DFT results

Q: What does GGA-PBEsol give for a Cl dopant on a C site (next to 3 Mo and 3 Zr) in Mo2Zr2C3 (space group P-1) (sublattice concentration 1/15)?
A: The ΔE_sub is 2.3 eV.

Task: estimate the HSE06 result for a Ge dopant on a Nb site in A15 SnNb3 (space group Pm-3n) (sublattice concentration 1/24).
Answer: ΔE_sub -0.1 eV

Task: estimate the PET-OMat-S (machine-learned potential) result for an I dopant on a Se site in Hg4SSe2Te (space group Pmm2) (sublattice concentration 1/8).
Answer: ΔE_sub -0.3 eV

Q: What does r2SCAN+D3(BJ)-ATM give for a Br dopant on a Te site (site 4 of 4) in Zn2SeTe (space group P3m1) (sublattice concentration 1/12) (remark: doubtful: it includes the strain energy of another functional's geometry)?
A: The ΔE_sub is 0.9 eV.

Q: What does rMS-RPBEl give for a Se dopant on a S site (site 3 of 3) in Hg2AgBS4 (space group Pmn21) (sublattice concentration 1/16) (remark: doubtful: it includes the strain energy of another functional's geometry)?
A: The ΔE_sub is 0.0 eV.

Task: estimate the HSE06 result for an In dopant on a Zn site in ZnAu3Ba4 (space group Pmm2) (sublattice concentration 1/4).
Answer: ΔE_sub -0.4 eV

Task: estimate the r²SCAN result for Ta substituting for Ag in Ti2Ag (space group I4/mmm) (1 in 9).
Answer: ΔE_sub 1.1 eV

Task: estimate the r²SCAN result for a Cd dopant on an In site in InHf3N2 (space group P63/mmc) (sublattice concentration 1/6).
Answer: ΔE_sub 0.7 eV

Task: estimate the PET-OMat-S (machine-learned potential) result for a Pt dopant on a Ni site in NiGe (space group P4/nmm) (sublattice concentration 1/16).
Answer: ΔE_sub -0.1 eV

Task: estimate the GGA-PBEsol result for a Cl dopant on a S site (4-fold site) in Sc3S4 (space group P-1) (sublattice concentration 1/16).
Answer: ΔE_sub 0.1 eV

Q: What does r²SCAN give for a Pd dopant on an Al site in double perovskite TaAlSr2O6 (space group Fm-3m) (sublattice concentration 1/4)?
A: The ΔE_sub is 8.5 eV.

Q: What does r2SCAN+rVV10 give for a Bi dopant on a Te site (site 1 of 2) in W3S4Te2 (space group Cm) (sublattice concentration 1/6)?
A: The ΔE_sub is 1.5 eV.

Q: What does GGA-PBEsol give for a Sn dopant on an Al site (site 1 of 5) in Al10MoW (space group P312) (sublattice concentration 1/30)?
A: The ΔE_sub is 1.1 eV.

Q: What does HSE06 give for a Sn dopant on a Ga site in chalcopyrite GaAgSe2 (sublattice concentration 1/8) (remark: doubtful: it includes the strain energy of another functional's geometry)?
A: The ΔE_sub is 1.7 eV.

Q: What does SevenNet-0 (machine-learned potential) give for a B dopant on an O site in BiLa2O2 (space group I4/mmm) (sublattice concentration 1/10)?
A: The ΔE_sub is 7.3 eV.

Q: What does GGA-PBEsol give for Au substituting for Ge in orthorhombic Cu2GeSe3 (space group Imm2) (1 in 5) (remark: doubtful: it relaxed to a cell whose proportions differ from the given one's by over 8%)?
A: The ΔE_sub is 0.8 eV.

Task: estimate the r²SCAN result for a N dopant on an O site in η-carbide-type Ni2Ti4O (sublattice concentration 1/4).
Answer: ΔE_sub 1.7 eV

Task: estimate the GGA-PBEsol result for a Ga dopant on a Sc site (next to 2 As, 3 Sb and 1 Te) in Sc4Sb2AsTe (space group P2/m) (sublattice concentration 1/16).
Answer: ΔE_sub 2.8 eV

Q: What does GGA-PBEsol give for a P dopant on a B site in CrB4 (space group Immm) (sublattice concentration 1/24)?
A: The ΔE_sub is 1.5 eV.

Task: estimate the r²SCAN result for a Se dopant on a Sn site in rock-salt SnTe (space group Fm-3m) (sublattice concentration 1/16).
Answer: ΔE_sub 1.6 eV

Task: estimate the LDA result for a Zr dopant on a Ti site (3-fold site) in Mo2Ti2S7Te (space group P3m1) (sublattice concentration 1/8) (remark: doubtful: it includes the strain energy of another functional's geometry).
Answer: ΔE_sub 0.0 eV

Q: What does SevenNet-l3i5 (machine-learned potential) give for an Au dopant on an Y site in rock-salt YN (sublattice concentration 1/16)?
A: The ΔE_sub is 6.5 eV.

Q: What does PET-OMat-S (machine-learned potential) give for a Si dopant on a Ga site (site 3 of 4) in Ga4InN5 (space group Cm) (sublattice concentration 1/12)?
A: The ΔE_sub is -1.1 eV.

Task: estimate the BEEF-vdW result for a Mg dopant on a Cu site in Cu2CaO3 (space group Pmmn) (sublattice concentration 1/16) (remark: doubtful: it includes the strain energy of another functional's geometry).
Answer: ΔE_sub -3.6 eV